Simulation summary

KIF₄ (Fmmm), Se_I defect, 1 in 4 by AM05 => net spin magnetisation per cell 1 Bohr magnetons, highest spin moment of any atom 0.496 Bohr magnetons
Cs₂BiSbO₄ (C2), N_O defect (next to 1 Sb), 6.25% N by GGA-PBEsol => net spin magnetisation per cell 1 Bohr magnetons, highest spin moment of any atom 0.275 Bohr magnetons
AgGaTe2 (I-42d), Sn substituting for Ga, 1 in 8 by GGA-PBEsol (remark: doubtful) => net spin magnetisation per cell 0.497 Bohr magnetons, highest spin moment of any atom 0.059 Bohr magnetons
TaNbO5 (P2/m), N substituting for O (site 2 of 6), 1 in 20 by GGA-PBEsol => net spin magnetisation per cell 1 Bohr magnetons, highest spin moment of any atom 0.547 Bohr magnetons
In₂AsSb (P3m1), Sn_Sb defect (site 1 of 3), 1 in 9 by r2SCAN+D3(BJ)-ATM (remark: doubtful) => net spin magnetisation per cell 0.337 Bohr magnetons, highest spin moment of any atom 0.032 Bohr magnetons
rock-salt ZnO, neutral Vac_Zn defect, 32-atom cell by AM05 => net spin magnetisation per cell 1.999 Bohr magnetons, highest spin moment of any atom 0.144 Bohr magnetons
Ge3Si3N8 (Pm), neutral Ge vacancy (site 2 of 3), 28-atom cell by r²SCAN => net spin magnetisation per cell 4 Bohr magnetons
Y₂ScInN₄ (R3m), neutral Vac_Y defect (site 1 of 2), 32-atom cell by GGA-PBE (remark: doubtful) => net spin magnetisation per cell 0.294 Bohr magnetons, highest spin moment of any atom 0.113 Bohr magnetons